{"formula": "trigonal InGaAlN3", "sg": "No. 156", "xc": "PBEsol", "mean electron mass [electron masses]": 0.15}
{"formula": "GaHO2", "case": "two-dimensional crystal", "xc": "HSEsol", "ionization potential [eV]": 6.82}
{"formula": "SnPt2Se3S3", "case": "two-dimensional crystal", "xc": "LDA", "remark": "doubtful", "ionization potential [eV]": 5.72}
{"formula": "rhombohedral RuCo2NiSi8", "sg": "No. 160", "xc": "PBEsol", "density of states within about 0.4 eV of the Fermi level [states/eV per atom]": 0.323}